Calculated properties

formula	space group	system	method	remark	result
monoclinic SrCoSc₂S₆	Cm	-	DFT-r2SCAN	the magnetic order is undecided	net magnetic moment μ 0.03 μB per atom
orthorhombic Na₂LiRhH₄	Cmcm	-	DFT-r2SCAN	-	volume per atom 12.0 Å3/atom
triclinic Y₂MnBBi	P1̄	-	r²SCAN+rVV10	the magnetic order is undecided	net magnetic moment μ 0.00 μB per atom
tetragonal Ca₂La₄Ni₃N₆	I4mm	-	DFT-r2SCAN	-	computed VBM–CBM gap 0.00 eV
orthorhombic SrBiCl₅	Pca2₁	non-spin-polarized	r²SCAN+rVV10	-	formation energy from the elements -1.94 eV/atom
orthorhombic NiCoScF₇	P2₁2₁2	-	r²SCAN+U	-	volume per atom 12.2 Å3/atom
Y2Mo2O7	I41/a	-	a test of r²SCAN+U's magnetic order (no splitting calculated)	not an altermagnet	average altermagnetic splitting ⟨ΔE⟩ from HSE06 0.000 eV
orthorhombic Ag₂Zn₂O₅	Pna2₁	-	r²SCAN+rVV10	-	formation energy from the elements -0.76 eV/atom
monoclinic SrCaAlAsO₆	Cm	(021)-oriented surface	DFT-r2SCAN	-	γ_surf 1.22 J/m²
orthorhombic CoZrRuO₆	Pna2₁	-	r²SCAN+U	-	formation energy from the elements -2.02 eV/atom
monoclinic Ti₄NbAl	P2₁/m	-	DFT-r2SCAN	the magnetic order is undecided	maximum local magnetic moment 0.51 μB; saturation magnetization 0.00 T; abs((N_↑ − N_↓)/(N_↑ + N_↓)) at EF 0.00 %; ferromagnetic stabilization energy relative to the lowest competing magnetic order -2.3 meV per magnetic atom
monoclinic Ru₃Ge	P2₁	-	DFT-r2SCAN	-	formation energy from the elements -0.10 eV/atom
monoclinic Bi₂NiHfO₆	P2₁/c	-	r²SCAN+U+rVV10	-	formation energy from the elements -2.05 eV/atom
monoclinic Nd₂CuRhO₆	P2₁/c	-	DFT-r2SCAN	4f moments left out	maximum local magnetic moment 0.80 μB; saturation magnetization 0.20 T; ferromagnetic stabilization energy relative to the lowest competing magnetic order 24.2 meV per magnetic atom
tetragonal Al₂SiTe	I4̄2d	-	r²SCAN+rVV10	-	computed VBM–CBM gap 1.23 eV
cubic Fe₃InO₆	Ia3̄	-	r²SCAN+U	-	G-modulus 74 GPa; Young's modulus 198 GPa